{"formula": "inverse perovskite Ba3GeO (100) surface", "sg": "Pnma, orthorhombic", "case": "11.3 Å film", "xc": "SOGGA", "IP [eV]": 1.8}
{"formula": "CoCl3", "case": "neutral Cl-on-Co antisite in a sheet, 32-atom cell", "xc": "HSE06+SOC", "IP [eV]": 7.9}
{"formula": "β-sodium azide (10-10) surface", "case": "10.5 Å film", "xc": "TM", "IP [eV]": 4.0}
{"formula": "orthorhombic CuLaS2 (100) surface", "sg": "Pnma, orthorhombic", "case": "21.5 Å film", "xc": "r²SCAN", "IP [eV]": 5.1}
{"formula": "Sr2ZnO2I2", "sg": "I4/mmm", "case": "sheet, 2 layers", "xc": "rVV10", "IP [eV]": 5.4}
{"formula": "SrCaMgAsSb", "sg": "Cmc21", "case": "(110) surface, 8.7 Å film", "xc": "PBEsol+D3", "IP [eV]": 3.2}
{"formula": "CdSn2O2Br2", "sg": "C2/m", "case": "sheet, 3 layers", "xc": "GGA-PBEsol", "IP [eV]": 5.7}
{"formula": "monoclinic LaSbP2 (010) surface", "sg": "Cm, monoclinic", "case": "7.9 Å film", "xc": "r²SCAN", "IP [eV]": 4.6}
{"formula": "Ga3Al2P4Sb", "sg": "Imm2", "case": "(010) surface, 7.9 Å film", "xc": "HISS", "IP [eV]": 5.4}
{"formula": "InGa2BAs4", "sg": "R3m", "case": "(11-20) surface, 5.9 Å film", "xc": "HSE", "IP [eV]": 4.9}
{"formula": "PdAg2F4", "case": "(010) thin film, about 9 Å thick (on the ordered crystal's own axes), with H for the outermost F", "xc": "GGA-PBEsol", "IP [eV]": 5.7}
{"formula": "Rb2NaIrBr6", "sg": "P-3m1", "case": "(10-10) surface, 12.7 Å film", "xc": "GGA-PBEsol", "IP [eV]": 4.8}
{"formula": "monoclinic AlGa2NAs2 (010) surface", "sg": "Cm, monoclinic", "case": "7.5 Å film", "xc": "vdW-DF", "IP [eV]": 5.2}
{"formula": "orthorhombic PbN3Br (010) surface", "sg": "Pnma, orthorhombic", "case": "4.2 Å film", "xc": "WC", "IP [eV]": 6.4}
{"formula": "orthorhombic Ag2GeS3 (100) surface", "sg": "Imm2, orthorhombic", "case": "7.6 Å film", "xc": "r²SCAN", "IP [eV]": 5.8}
{"formula": "rhombohedral AlInO3 (11-20) surface", "sg": "R3c, rhombohedral", "case": "7.7 Å film", "xc": "r²SCAN", "IP [eV]": 6.8}
{"formula": "RbAgO2", "sg": "Cmcm", "case": "(100) surface, 11.6 Å film", "xc": "HISS", "IP [eV]": 5.6}
{"formula": "monoclinic In4S3Se3", "sg": "Pm, monoclinic", "case": "2D form, 1 layer", "xc": "sX-LDA", "remark": "doubtful", "IP [eV]": 5.6}
{"formula": "orthorhombic GeSi2 (001) surface", "sg": "Pmna, orthorhombic", "case": "8.3 Å film, hydrogen-capped", "xc": "r²SCAN", "IP [eV]": 5.0}
{"formula": "CaPtH4", "sg": "Immm", "case": "(100) surface, 11.6 Å film", "xc": "GGA-PBEsol", "IP [eV]": 5.0}
{"formula": "rhombohedral cesium hexafluoroaurate (11-20) surface", "sg": "R-3, rhombohedral", "case": "8.0 Å film", "xc": "r²SCAN", "IP [eV]": 9.2}
{"formula": "rhombohedral Cd3Mg2S3Se2 (11-20) surface", "sg": "R3m, rhombohedral", "case": "8.3 Å film", "xc": "GGA-PBEsol", "IP [eV]": 5.9}
{"formula": "triclinic RbSbF3Br (010) surface", "sg": "P-1, triclinic", "case": "6.8 Å film", "xc": "HSE", "IP [eV]": 6.7}
{"formula": "perovskite GaLuO3 (001) surface", "case": "10.3 Å film", "xc": "r²SCAN", "IP [eV]": 6.5}